1. Si (silicon), substitutional Bi dopant neighboring a substitutional Pt dopant (BiSi–PtSi), charge 0, spin 1/2, about Cs symmetry, nucleus: Si with 3 Si at 2.32 to 2.35 Å and 1 Pt at 2.33 Å, 2.33 Å from the atom with the most spin: DD-PBE0 on HSE06 geometries (remark: the ground state is unsure; rough, as it's sensitive to the k-mesh; the isotropic part lacks core polarization) ²⁹Si a_iso -1.88 MHz, anisotropic part b of the silicon-29 hyperfine interaction (where A∥ = a + 2b) -7.35 MHz
2. 4H-silicon carbide, substitutional S on the C site neighboring an O interstitial (S_C–O_i), 4H polytype, charge +1, spin 1/2, on the quasi-cubic site of C, about C1 symmetry, nucleus: Si with 4 C at 1.81 to 1.89 Å, 1.81 Å from the atom with the most spin: HSE06 (remark: this charge is never the stable one; the isotropic part lacks core polarization) ²⁹Si a_iso 30.2 MHz, anisotropic part b of the silicon-29 hyperfine interaction (where A∥ = a + 2b) -1.19 MHz